Computed values

When Al4As3P (space group P-43m) is calculated with r²SCAN+D3(BJ) (remark: doubtful: it includes the strain energy of another functional's geometry), the energy relative to the composition-weighted average of AlAs and AlP in their F-43m forms is 4.856 meV per atom.